DFT results

silicon-I, indium-vacancy complex, charge 0, spin 1/2, about C2h symmetry, nucleus: Si with 3 Si at 2.34 to 2.39 Å and 1 In at 2.86 Å, 3.81 Å from the atom with the most spin, mean of 4 alike
functional: PBEsol on HSE06 geometries
remark: sensitive to the k-mesh
net spin on the atom (in its Voronoi cell): 0.044 electrons

ordered Ge0.25Si0.75 in P-4m2, #115, germanium-site chromium, ordered phase of the alloy
functional: hybrid DFT (HSE06)
remark: this method missed its lab check on levels
zero phonon line (hole capture at charge -1): 0.69 eV
relaxation energy (hole capture at charge -1): 0.14 eV
mean phonon energy (hole capture at charge -1): 28 meV
lower bound on the Huang Rhys factor (hole capture at charge -1): 5.1
classical barrier to nonradiative capture (hole capture at charge -1): 0.52 eV
emission peak if radiative (hole capture at charge -1): 0.55 eV

polar orthorhombic ZrO2 (space group Pca2_1) with 6.25% of the cations replaced by Sc and 6.25% by Nb, fully relaxed Zr28Sc2Nb2O64 supercell, one special quasi-random structure
functional: r2SCAN+rVV10
effective coordination number of Sc: 6.6
mean bond length of Sc: 2.156 Å
effective coordination number of Zr: 6.7
mean bond length of Zr: 2.144 Å
effective coordination number of Nb: 6.5
mean bond length of Nb: 2.043 Å

OH-terminated amorphous SiO2 (4.1 OH nm⁻²), H2O adsorbed on a full inhibitor layer of acetic acid (bound by AcOH + OH* → C2H3O2* + H2O; 3.4 per nm²), slab cell with a surface area of 1.45 nm²
functional: transition-state theory on r2SCAN+rVV10
remark: this method missed its lab check on layers' densities and losses; one patch of a glass that a learned potential made; the slab has a lower form
Arrhenius activation energy of molecular desorption (250 °C): 0.51 eV
log10 of the prefactor of molecular desorption in s⁻¹ (250 °C): 16.1
log10 of the rate constant of molecular desorption in s⁻¹ (150 °C): 10.0
log10 of the rate constant of molecular desorption in s⁻¹ (250 °C): 11.2
log10 of the rate constant of molecular desorption in s⁻¹ (350 °C): 12.0
log10 of the rate constant of molecular desorption in s⁻¹ (450 °C): 12.5

Cl substituting for Cu at the coincidence interface of Al-terminated θ-CuAl2(001) with two sheets of graphene, one solute atom per 1.08 nm², matched at 3:20 surface cells, rotated by 15°, graphene strained by 3.5% and -0.4%
functional: r2SCAN+rVV10
remark: not checked against measurements; an idealized interface, with no sites tried inside the graphene; the solute relaxes over 1 Å off that site
segregation energy from a substitutional site in bulk CuAl2 (negative if bound) (most stable site): -2.46 eV

the aqueous equilibrium [Co(H2O)6]²⁺ + NCS⁻ ⇌ [Co(NCS)(H2O)5]⁺ + H2O, ligand, in any protonation state: thiocyanate
functional: PBE0-D3(BJ)/SMD//B3LYP-D4 with no outer waters
remark: the same calculation in ωB97M-V/SMD missed its lab check; the method's mean absolute error on like measurements is 8.8 log units
log10 of the binding constant at 25 °C: 6.6

β-silicon nitride, tantalum at an interstitial site, charge -2, spin 1/2, about C1 symmetry, nucleus: Si with 4 N at 1.71 to 1.75 Å, 3.46 Å from the atom with the most spin, mean of 2 alike
functional: r2SCAN on HSE06 geometries
remark: a lower, rearranged state exists
net spin on the atom (in its Voronoi cell): 0.003 electrons

a free-standing (100) film of 6 cation layers cut from antipolar orthorhombic (Pbca) HfO2, indexed on a 10.0 × 5.2 × 5.0 Å cell, bare
functional: r2SCAN on r2SCAN+rVV10 geometries
remark: not checked against measurements
surface energy (mean of both faces): 2.11 J/m2
energy relative to the bulk monoclinic (P21/c) phase: 621.8 meV per cation
energy of the crystal that it was cut from relative to the bulk monoclinic (P21/c) phase: 44.1 meV per cation
magnitude of the difference between its faces' vacuum levels: 0.00 eV

aqueous-phase silicon–nitrogen bond scission by two HF in silicon nitride modeled as the SiF3-N(SiH3)2 cluster, extra explicit H2O: 3, etchant: 1 mol/L, preassociated, mechanism: associative
functional: PBE0-D3(BJ)/SMD//B3LYP-D4
remark: this method missed its lab check; the change with temperature is unreliable; ωB97M-V's Si-N barriers are far below those from measured etch rates
log10 of the Eyring rate per bond in s⁻¹ (80 °C, 1 mol/L of preassociated etchant): 4.7

TaC in Fm-3m, O trapped at a vacancy of C, O next to 6 Ta, including the vacancy's formation, O taken from O2 gas, removed C referred to the pure element
functional: DFT (r2SCAN)
remark: not checked against measurements
solution energy (without zero-point energy): -2.46 eV
solution energy (with zero-point energy): -2.46 eV

molecular O2 at an interstitial site in a-InGaZnO4 with a reduced density of 4.75 g/cm³, adjacent to a void, where the 0 charge state is a spin-triplet O2 molecule with one O coordinated to no cation and the other to Zn at 2.49 Å, Fermi energy at the conduction band edge, with respect to gaseous O2
functional: DFT (r2SCAN)
remark: a learned potential made the glass; not checked against measurements, and a related check on crystals missed; without dispersion; one site in one model
formation energy (charge 0): -0.20 eV
formation energy (charge -1): -0.59 eV
formation energy (charge -2): -0.36 eV

F interstitial in amorphous In-Ga-Zn-O (In:Ga:Zn = 10:1:1), site where it relaxes to a fluoride ion in the -1 charge state, d(F–In) = 2.16, 2.23, 2.34 Å, EF = EC, μ_F = ½E(F2)
functional: HISS
remark: a learned potential made the glass; not checked against measurements; one site in one model
formation energy (charge -1): -3.57 eV

reaction Ta(NH3)Cp(CO)2* → Ta(NH3)Cp(CO)* + CO* on N-terminated ε-TaN(10-11)
functional: harmonic transition-state theory on optB88-vdW//rev-vdW-DF2
remark: the same calculation in rev-vdW-DF2 missed its lab check on barriers; the barrier may be far too high, as the path may not begin at the reactant's lowest pose; an earlier saddle may be higher
log10 of the backward rate constant in s⁻¹ (300 °C, per site at unit coverages): 8.3

process e⁻ + CrO2(OH) → CrO2 + OH⁻ (dissociative attachment, gas phase)
functional: ωB97M-V//ωB97X-D3(BJ)
remark: not checked against measurements; the double hybrid and the other functionals disagree
thermochemical threshold energy at 0 K: 2.14 eV

dissociative electron attachment to gas-phase SiF(OSiH3) yielding Si(OSiH3)⁻ + F
functional: CCSD(T)//ωB97X-D3(BJ)
remark: not checked against measurements
thermochemical threshold energy at 0 K: 5.79 eV

Cu(hfac)(cod) adsorbed on Cu(111), cod: 1,5-cyclooctadiene, hfac: hexafluoroacetylacetonate
functional: rev-vdW-DF2
remark: this method missed its lab check; some starts fell apart, so it may be short-lived
adsorption energy (negative if bound): -1.03 eV
formation energy (against Cu(s), CH4(g), H2O(g), HF(g) and H2(g)): 16.92 eV